According to transition-state theory on rev-vdW-DF2//r2SCAN+rVV10, the reaction O-H* + Mo(cht)(CO)3 → O-Mo(CO)3(cht·H)* (Mo(cht)(CO)3 = tricarbonyl(cycloheptatriene)molybdenum) at a full inhibitor layer of acetic acid (bound by AcOH + OH* → C2H3O2* + H2O; 3.4 per nm²) on amorphous SiO2 with 4.1×10¹⁴ OH/cm² (at a gas pressure of 10 Pa, in a 1.45 nm² simulation cell) (remark: not checked against measurements; one patch of a glass that a learned potential made; the slab has a lower form; with estimated vibrations) has a log10(k/s⁻¹) from the adsorbed state at 250 °C of -4.6.

At the transition-state theory on rev-vdW-DF2//r2SCAN+rVV10 level, the reaction [C5H7O2]* + Ru(EtCp)2 → EtCp* + [C5H7O2]Ru(EtCp) (Ru(EtCp)2 = bis(ethylcyclopentadienyl)ruthenium) at a full inhibitor layer of acetylacetone (enol) (bound by Hacac + NH2* → C5H7O2* + NH3; 3.4 per nm²), less one molecule per cell, on amorphous Si3N4, surface groups: 4.3 NH2/nm² + 4.3 NH/nm² (at a gas pressure of 10 Pa, in a 1.16 nm² simulation cell) (remark: not checked against measurements; from a constrained structure, not a true saddle; its edge-sharing tetrahedra may be unusually reactive; one patch of a glass that a learned potential made; the slab has a lower form; with estimated vibrations) shows a log10(k/s⁻¹) from the adsorbed state at 250 °C of -48.6.

At the transition-state theory on optB88-vdW//r2SCAN+rVV10 level, the reaction MoCl5 → MoCl4* + Cl* at a full inhibitor layer of trichloro(propyl)silane (bound by Si(nPr)Cl3 + H* → SiC3H7Cl2* + HCl; 2.7 per nm²) on amorphous Al2O3 with 7.2 OH per nm² (1.11 nm² cell, gas at 10 Pa) (remark: not checked against measurements; from a constrained structure, not a true saddle; one patch of a glass that a learned potential made; the slab has a lower form; with estimated vibrations) shows a log10(k/s⁻¹) from the adsorbed state at 400 °C of -1.3.

At the transition-state theory on optB88-vdW//r2SCAN+rVV10 level, the reaction O-[C3H7Cl2Si]* + Hf(NMe2)4 → O-Hf(NMe2)3* + [C3H7Cl2Si]NMe2* (Hf(NMe2)4 = tetrakis(dimethylamido)hafnium) at a full inhibitor layer of trichloro(propyl)silane (bound by Si(nPr)Cl3 + H* → SiC3H7Cl2* + HCl; 2.5 per nm²) on amorphous HfO2 with 6.7 OH per nm² (1.19 nm² cell, gas at 10 Pa) (remark: not checked against measurements; one patch of a glass that a learned potential made; with estimated vibrations) shows a log10(k/s⁻¹) from the adsorbed state at 250 °C of -16.8.